DFT results

compound, system, method, remark, core-electron binding energy shift ΔCEBE of In 3d from the In mean in the defect-free film [eV]
amorphous In-Ga oxide (In:Ga = 2:1), "In atom (neighbours O at 2.10, 2.14, 2.16, 2.16, 2.18 and 2.24 Å; nearest metal Ga at 3.07 Å), defect-free, quenched sample 3", HSE06 ΔSCF on r2SCAN geometries, not checked against measurements; a learned potential made the glass, -0.36